{"compound": "AsP", "system": "two-dimensional (2D) nanosheet", "method": "HSE06@PBE", "computed bandgap energy [eV]": 1.17}